Simulation summary

SrSnSeS (Pmm2), n-type carriers | r2SCAN + spin-orbit coupling (remark: The undoped crystal's own electrons and holes change the coefficient by 10 μV/K or more up to 10¹⁸ per cm³ at 600 K and up to 10¹⁹ at 900 K, and the second set's often at heavier doping and lower temperature too. Those values, of which some even have their sign reversed, hang on the gap, and on giving electrons and holes the same relaxation time. r2SCAN usually makes a gap too narrow. HSE06 gives these bands a gap of 0.47 eV) | highest power factor normalised by the relaxation time at 300 K 3.0 ×10¹⁰ W/(m K² s) | highest power factor normalised by the relaxation time at 600 K 13 ×10¹⁰ W/(m K² s) | highest power factor normalised by the relaxation time at 900 K 33 ×10¹⁰ W/(m K² s)
AgZn2BO4 (I-42m), n-type carriers | HSE06 + spin-orbit coupling | highest power factor normalised by the relaxation time at 300 K 2.4 ×10¹⁰ W/(m K² s) | highest power factor normalised by the relaxation time at 600 K 6.6 ×10¹⁰ W/(m K² s) | highest power factor normalised by the relaxation time at 900 K 12 ×10¹⁰ W/(m K² s)
Hf2TiNi2Pd2As4 (Pm), n-type carriers | r2SCAN + spin-orbit coupling (remark: The undoped crystal's own electrons and holes change the coefficient by 10 μV/K or more up to 10²⁰ per cm³ at 300 K, up to 10²¹ at 600 K and up to 10²¹ at 900 K, and the second set's often at heavier doping and lower temperature too. Those values hang on the overlap, and on giving electrons and holes the same relaxation time. r2SCAN can close a real gap. HSE06 gives these bands no gap) | highest power factor normalised by the relaxation time at 300 K 6.8 ×10¹⁰ W/(m K² s) | highest power factor normalised by the relaxation time at 600 K 10 ×10¹⁰ W/(m K² s) | highest power factor normalised by the relaxation time at 900 K 6.3 ×10¹⁰ W/(m K² s)
Zn3In2F8 (C2/m), n-type carriers | HSE06 + spin-orbit coupling | highest power factor normalised by the relaxation time at 300 K 14 ×10¹⁰ W/(m K² s) | highest power factor normalised by the relaxation time at 600 K 40 ×10¹⁰ W/(m K² s) | highest power factor normalised by the relaxation time at 900 K 65 ×10¹⁰ W/(m K² s)
NdZnPO (R-3m), n-type carriers | HSE06 | highest power factor normalised by the relaxation time at 300 K 27 ×10¹⁰ W/(m K² s) | highest power factor normalised by the relaxation time at 600 K 60 ×10¹⁰ W/(m K² s) | highest power factor normalised by the relaxation time at 900 K 84 ×10¹⁰ W/(m K² s)
ZnZr(SO4)3 (R3c), holes | HSE06 + spin-orbit coupling (remark: The holes are so heavy that they may hop rather than move in bands, which the calculation assumes) | highest power factor normalised by the relaxation time at 300 K 8.4 ×10¹⁰ W/(m K² s) | highest power factor normalised by the relaxation time at 600 K 8.6 ×10¹⁰ W/(m K² s) | highest power factor normalised by the relaxation time at 900 K 7.9 ×10¹⁰ W/(m K² s)
InGaN2 (Pmc2_1), holes | r2SCAN + spin-orbit coupling (remark: The undoped crystal's own electrons and holes change the coefficient by 10 μV/K or more up to 10¹⁸ per cm³ at 900 K, and the second set's often at heavier doping and lower temperature too. Those values hang on the gap, and on giving electrons and holes the same relaxation time. r2SCAN usually makes a gap too narrow. HSE06 gives these bands a gap of 1.60 eV) | largest ratio of power factor to scattering time at 300 K with a thermopower of at least 100 μV/K in magnitude 5.8 ×10¹⁰ W/(m K² s)
AlVO4 (C2/m), holes | r2SCAN + spin-orbit coupling | highest power factor normalised by the relaxation time at 300 K 24 ×10¹⁰ W/(m K² s) | highest power factor normalised by the relaxation time at 600 K 34 ×10¹⁰ W/(m K² s) | highest power factor normalised by the relaxation time at 900 K 40 ×10¹⁰ W/(m K² s)
Ca4GeN4 (P2_1/c), holes | r2SCAN + spin-orbit coupling | highest power factor normalised by the relaxation time at 300 K 5.8 ×10¹⁰ W/(m K² s) | highest power factor normalised by the relaxation time at 600 K 7.6 ×10¹⁰ W/(m K² s) | highest power factor normalised by the relaxation time at 900 K 8.3 ×10¹⁰ W/(m K² s)
Ba5Sb2OSe (P4/mmm), holes | HSE06 + spin-orbit coupling | largest ratio of power factor to scattering time at 900 K with a thermopower of at least 100 μV/K in magnitude 11 ×10¹⁰ W/(m K² s)
β-selenious anhydride, holes | HSE06 + spin-orbit coupling | highest power factor normalised by the relaxation time at 300 K 6.7 ×10¹⁰ W/(m K² s) | highest power factor normalised by the relaxation time at 600 K 18 ×10¹⁰ W/(m K² s) | highest power factor normalised by the relaxation time at 900 K 28 ×10¹⁰ W/(m K² s)
foordite tin niobate, holes | HSE06 + spin-orbit coupling | highest power factor normalised by the relaxation time at 300 K 6.5 ×10¹⁰ W/(m K² s) | highest power factor normalised by the relaxation time at 600 K 14 ×10¹⁰ W/(m K² s) | highest power factor normalised by the relaxation time at 900 K 20 ×10¹⁰ W/(m K² s)
Sr3Ga2N4 (C2/c), n-type carriers | r2SCAN + spin-orbit coupling | highest power factor normalised by the relaxation time at 300 K 2.0 ×10¹⁰ W/(m K² s) | highest power factor normalised by the relaxation time at 600 K 8.3 ×10¹⁰ W/(m K² s) | highest power factor normalised by the relaxation time at 900 K 18 ×10¹⁰ W/(m K² s)
Ag2GaBS4 (I-4), holes | HSE06 + spin-orbit coupling | highest power factor normalised by the relaxation time at 300 K 21 ×10¹⁰ W/(m K² s) | highest power factor normalised by the relaxation time at 600 K 51 ×10¹⁰ W/(m K² s) | highest power factor normalised by the relaxation time at 900 K 64 ×10¹⁰ W/(m K² s)
Ag2InGaTe4 (I-42m), electrons | HSE06 + spin-orbit coupling | highest power factor normalised by the relaxation time at 300 K 3.6 ×10¹⁰ W/(m K² s) | highest power factor normalised by the relaxation time at 600 K 13 ×10¹⁰ W/(m K² s) | highest power factor normalised by the relaxation time at 900 K 25 ×10¹⁰ W/(m K² s)
Ba3In2O5F2 (I4/mmm), holes | HSE06 + spin-orbit coupling | highest power factor normalised by the relaxation time at 300 K 10 ×10¹⁰ W/(m K² s) | highest power factor normalised by the relaxation time at 600 K 20 ×10¹⁰ W/(m K² s) | highest power factor normalised by the relaxation time at 900 K 28 ×10¹⁰ W/(m K² s)